Calculated properties

## Fe$_4$(PO$_4$)$_3$ (Cc)
r²SCAN+U results
m*$_{DOS}$ (electrons): 22 mₑ
effective conduction band density of states (300 K): 2.6e+21 per cm³
energy difference from the first conduction band to the next with the same spin: 0.00 eV
m$_{dh}$*: 18 mₑ
valence-band effective DOS at 300 K: 1.9e+21 per cm³
valence-band separation E$_{v1}$ − E$_{v2}$ within the VBM spin channel: 0.00 eV

## C$_{10}$H$_{18}$F$_6$N$_4$Si (P2$_1$/c)
r²SCAN+rVV10 results
m*$_{DOS}$ (electrons): 7.3 mₑ
effective conduction band density of states (300 K): 5e+20 per cm³
E$_{CB2}$ − E$_{CB1}$: 0.00 eV
hole effective mass m$_p$*: 4.1 mₑ
m$_{dh}$*: 4.8 mₑ
valence-band effective DOS at 300 K: 2.6e+20 per cm³

## Nd$_5$As$_4$O$_{12}$Cl$_3$ (P2/c)
r2SCAN results
m*$_{DOS}$ (electrons): 3.0 mₑ
effective conduction band density of states (300 K): 1.3e+20 per cm³
E$_{CB2}$ − E$_{CB1}$: 0.00 eV
hole effective mass m$_p$*: 3.8 mₑ
m$_{dh}$*: 5.4 mₑ
valence-band effective DOS at 300 K: 3.1e+20 per cm³

## NaLi$_2$Ba$_3$H$_9$ (P-3m1)
r2SCAN results
m*$_{DOS}$ (electrons): 0.89 mₑ
effective conduction band density of states (300 K): 2.1e+19 per cm³
E$_{CB2}$ − E$_{CB1}$: 0.86 eV
hole effective mass m$_p$*: 0.51 mₑ
m$_{dh}$*: 1.1 mₑ
valence-band effective DOS at 300 K: 2.7e+19 per cm³

## Cs$_3$KAs$_2$O$_5$ (Cm)
r2SCAN results
m*$_{DOS}$ (electrons): 1.4 mₑ
effective conduction band density of states (300 K): 4e+19 per cm³
E$_{CB2}$ − E$_{CB1}$: 0.48 eV
hole effective mass m$_p$*: 3.5 mₑ
m$_{dh}$*: 3.0 mₑ
valence-band effective DOS at 300 K: 1.3e+20 per cm³

## Sr$_2$H$_3$Br (P-3m1)
r2SCAN results
m*$_{DOS}$ (electrons): 1.2 mₑ
effective conduction band density of states (300 K): 3.4e+19 per cm³
E$_{CB2}$ − E$_{CB1}$: 0.55 eV
hole effective mass m$_p$*: 0.40 mₑ
m$_{dh}$*: 0.60 mₑ
valence-band effective DOS at 300 K: 1.2e+19 per cm³

## Tl$_2$SeCl$_2$F$_4$ (I4/mmm)
r2SCAN results
m*$_{DOS}$ (electrons): 6.4 mₑ
effective conduction band density of states (300 K): 4e+20 per cm³
E$_{CB2}$ − E$_{CB1}$: 1.45 eV
hole effective mass m$_p$*: 2.0 mₑ
m$_{dh}$*: 4.9 mₑ
valence-band effective DOS at 300 K: 2.7e+20 per cm³

## CsTiI$_2$Cl (Cmcm)
r²SCAN+U+rVV10 results
m*$_{DOS}$ (electrons): 12 mₑ
effective conduction band density of states (300 K): 9.9e+20 per cm³
energy difference from the first conduction band to the next with the same spin: 0.00 eV
hole effective mass m$_p$*: 4.2 mₑ
m$_{dh}$*: 6.2 mₑ
valence-band effective DOS at 300 K: 3.9e+20 per cm³